{"compound": "SrMgSe2", "space_group": "R-3m, rhombohedral", "method": "GGA-PBE", "harmonic average of the effective mass of holes over crystal directions [m_0]": 0.362}
{"compound": "W2MoS4Se2", "system": "ultrathin sheet, biaxial in-plane strain ε = +4%", "method": "RPBE", "calculated electronic band gap [eV]": 1.01}
{"compound": "ordered Sn0.125Ge0.75Si0.125", "space_group": "Cm, monoclinic", "system": "(001) in-plane biaxial strain of -1.5%", "method": "GFN1-xTB (tight binding)", "calculated electronic band gap [eV]": 0.00}
{"compound": "ordered Mg0.75Cd0.25F2", "space_group": "Cmmm, orthorhombic", "system": "uniaxial [100] strain of +4.5%", "method": "GGA-PBEsol", "energy difference ΔE with respect to the unstrained lattice [meV atom⁻¹]": 10.59, "uniaxial normal stress (compression negative) [GPa]": 6.169}
{"compound": "GaS", "system": "ultrathin sheet", "method": "GGA-PBE", "ionization potential (IP) [eV]": 6.28}
{"compound": "Rh4SnAs", "space_group": "R-3m, rhombohedral", "method": "GGA-PBEsol", "ρ_calc [g/cc]": 10.11, "average nearest-neighbor distance [Å]": 2.454, "unit-cell edge length a [Å]": 4.123, "c [Å]": 20.26, "mean distance d_avg of the 8 nearest atoms from the Sn site [Å]": 2.595}
{"compound": "PtPdNi2Ge4", "space_group": "Pm", "system": "+2% biaxial strain in the (001) plane", "method": "PET-OMat-S (machine-learned potential)", "volume per atom [Å³/atom]": 15.6}
{"compound": "TiSnS2Se2", "system": "ultrathin sheet", "method": "LDA", "enthalpy of formation [eV atom⁻¹]": -0.74}
{"compound": "ordered Cd0.5Zn0.5O", "space_group": "Cm, monoclinic", "system": "(001) in-plane biaxial strain of -2%", "method": "GGA-PBEsol", "energy difference ΔE with respect to the unstrained lattice [meV atom⁻¹]": 3.830, "mean in-plane stress (negative in compression) [GPa]": -2.346}
{"compound": "Na3BiCr2O6", "space_group": "C2/m, monoclinic", "method": "PBE+U", "volume per atom [Å³/atom]": 12.4}
{"compound": "Zr6Au2Cu", "space_group": "C2/m", "method": "EAM (force field)", "remark": "doubtful: it relaxed to a cell whose proportions differ from the given one's by over 8%; without LO-TO splitting", "ω_max(Γ) [cm⁻¹]": 188}
{"compound": "anatase HfO2", "expt.": "HfO2 (phase not stated): smallest direct gap = 5.9 eV", "method": "PBE0", "calculated minimum direct band gap [eV]": 7.079}